| formula | space group | case | theory | average volume per atom [Å³ per atom] |
|---|---|---|---|---|
| orthorhombic HfVMn | Imma | +1% strain applied along the [001] axis | WC | 14.8 |
| monoclinic MgZnW2O8 | P2 | -1% strain applied along the [001] axis | PET-OMAD-S (machine-learned potential) | 10.9 |